DFT results

According to r²SCAN, a 2D sheet of In<sub>2</sub>TeSe in P3m1 (3L) has a calculated band gap of 1.00 eV. At the HSE level, a 2D sheet of Bi<sub>2</sub>Sb<sub>2</sub>Te<sub>5</sub>Se in Cm (1 ML) shows a calculated smallest direct gap of 1.404 eV. At the PBE+D3(BJ) level, the neutral S vacancy (V<sub>S</sub>) in TiHfSSe<sub>3</sub> in P3m1 (pure-element reservoirs, 24-atom supercell) shows a formation energy of 3.10 eV. At the SCC-DFTB (tight binding) level, hcp metallic silver shows a density of states within about 0.2 eV of the Fermi level of 0.354 states/eV per atom and a mean Fermi velocity of 10.75 10⁵ m/s.